- C16H11F3N2O3 (P-1): r²SCAN+rVV10 electron DOS effective mass 15 m0, N<sub>c</sub> at room temperature 1.4e+21 cm⁻³, CB1–CB2 separation 0.00 eV, m<sub>h</sub>* 17 m0, density of states effective mass of holes 13 m0, valence-band effective DOS at room temperature 1.2e+21 cm⁻³
- Ag1 Bi1 Cl6 Rb1 (C2, #5): r²SCAN+rVV10 electron DOS effective mass 13 m0, N<sub>c</sub> at room temperature 1.1e+21 cm⁻³, energy separation to the next conduction band of the same spin 3.41 eV, m<sub>h</sub>* 10 m0, density of states effective mass of holes 6.3 m0, valence-band effective DOS at room temperature 4e+20 cm⁻³
- C<sub>10</sub>H<sub>8</sub>I<sub>2</sub>N<sub>2</sub>O<sub>2</sub>Pb (C2/c, #15): r²SCAN+rVV10 electron DOS effective mass 7.9 m0, N<sub>c</sub> at room temperature 5.6e+20 cm⁻³, CB1–CB2 separation 0.00 eV, m<sub>h</sub>* 11 m0, density of states effective mass of holes 15 m0, valence-band effective DOS at room temperature 1.4e+21 cm⁻³
- Cl8 Fr1 K1 Tl2 (I-4, #82): r²SCAN+rVV10 electron DOS effective mass 0.78 m0, N<sub>c</sub> at room temperature 1.7e+19 cm⁻³, CB1–CB2 separation 0.58 eV, m<sub>h</sub>* 12 m0, density of states effective mass of holes 19 m0, valence-band effective DOS at room temperature 2.1e+21 cm⁻³